First-principles data

[r2SCAN] In5La4Ge2 (space group P2/m): mean Bader basin volume (La) = 25.5 Å³, mean Bader basin volume (In) = 31.9 Å³, mean Bader basin volume (Ge) = 26.4 Å³
[r²SCAN+rVV10] In10PdS10 (space group Pbam): mean Bader basin volume (Pd) = 23.1 Å³, mean Bader basin volume (In) = 20.4 Å³, mean Bader basin volume (S) = 27.5 Å³
[r2SCAN] Al2SrSiO6 (space group C2/c): mean Bader basin volume (Sr) = 16.7 Å³, mean Bader basin volume (Al) = 3.8 Å³, mean Bader basin volume (Si) = 2.7 Å³, mean Bader basin volume (O) = 17.3 Å³
[r²SCAN+rVV10] Sr2CaSnH2 (space group Cmcm): mean Bader basin volume (Sr) = 22.3 Å³, mean Bader basin volume (Ca) = 15.8 Å³, mean Bader basin volume (Sn) = 65.8 Å³, mean Bader basin volume (H) = 12.1 Å³
[r2SCAN] Au3Na2RbP2 (space group R-3m): mean Bader basin volume (Rb) = 27.0 Å³, mean Bader basin volume (Na) = 10.7 Å³, mean Bader basin volume (Au) = 26.9 Å³, mean Bader basin volume (P) = 31.0 Å³
[r2SCAN] Ni3Mn3As2P (space group P-62m): mean Bader basin volume (Mn) = 10.8 Å³, mean Bader basin volume (Ni) = 11.4 Å³, mean Bader basin volume (As) = 18.1 Å³, mean Bader basin volume (P) = 15.0 Å³
[r2SCAN] ZnAgMn (space group P4/nmm): mean Bader basin volume (Mn) = 13.9 Å³, mean Bader basin volume (Ag) = 17.4 Å³, mean Bader basin volume (Zn) = 14.5 Å³
[r2SCAN] Al2Cu4Ca (space group I4/mmm): mean Bader basin volume (Ca) = 12.4 Å³, mean Bader basin volume (Cu) = 17.4 Å³, mean Bader basin volume (Al) = 11.1 Å³
[r²SCAN+rVV10] C18H8F2S2 (space group P21/c): mean Bader basin volume (C) = 10.1 Å³, mean Bader basin volume (H) = 6.6 Å³, mean Bader basin volume (S) = 25.5 Å³, mean Bader basin volume (F) = 15.6 Å³
[r²SCAN+rVV10] CuTiPSe5 (space group P-1): mean Bader basin volume (Cu) = 14.1 Å³, mean Bader basin volume (Ti) = 9.7 Å³, mean Bader basin volume (P) = 14.9 Å³, mean Bader basin volume (Se) = 30.2 Å³
[r2SCAN] AlCaIO6 (space group P-31c): mean Bader basin volume (Ca) = 12.3 Å³, mean Bader basin volume (Al) = 3.2 Å³, mean Bader basin volume (I) = 8.3 Å³, mean Bader basin volume (O) = 14.3 Å³
[r2SCAN] Al6PdSi2 (space group P-62m): mean Bader basin volume (Pd) = 32.0 Å³, mean Bader basin volume (Al) = 9.2 Å³, mean Bader basin volume (Si) = 28.4 Å³
[r2SCAN] IrGd2Ba3O9 (space group P-3m1): mean Bader basin volume (Ba) = 24.0 Å³, mean Bader basin volume (Gd) = 13.7 Å³, mean Bader basin volume (Ir) = 10.4 Å³, mean Bader basin volume (O) = 14.1 Å³
[r²SCAN+rVV10] PtHgBr5 (space group C2/c): mean Bader basin volume (Hg) = 22.9 Å³, mean Bader basin volume (Pt) = 17.6 Å³, mean Bader basin volume (Br) = 31.3 Å³
[r2SCAN] ordered CaIn0.5Ga0.5 (space group P4/mmm): mean Bader basin volume (Ca) = 15.2 Å³, mean Bader basin volume (In) = 39.2 Å³, mean Bader basin volume (Ga) = 35.9 Å³
[r2SCAN] Sc15C19 (space group P4/mnc): mean Bader basin volume (Sc) = 9.8 Å³, mean Bader basin volume (C) = 14.1 Å³